Q: What does HSE06 on r2SCAN geometries give for an O atom (bonded to 1 In, 1 Ga and 1 Zn at 1.78 to 2.14 Å) in amorphous InGaZnO4 of low density (4.75 g/cm³) (defect-free, quenched sample 5) (remark: such values missed their lab check; a learned potential made the glass; the sign means little, as η is near 1)?
A: The electric quadrupole coupling constant C_Q of the O-17 nucleus is 3.88 MHz.